- α-alumina, Ga–O complex (Ga(Al)–O(i)), defect charge +1, electron spin 1/2, point symmetry ~C1: PBEsol on HSE06 geometries total spin population on the Al atoms 0.01 electrons, total spin population on the Ga atoms 0.00 electrons, total spin population on the O atoms 0.99 electrons
- wurtzite aluminum nitride (space group P63mc), Y–Zr complex (Y(Al)–Zr(Al)), charge state -1, S = 1, approximately Cs symmetry: DD-PBE0 on HSE06 geometries (remark: sensitive to the k-mesh) total spin population on the Al atoms 0.31 electrons, total spin population on the N atoms 0.45 electrons, total spin population on the Y atoms 0.34 electrons, total spin population on the Zr atoms 0.91 electrons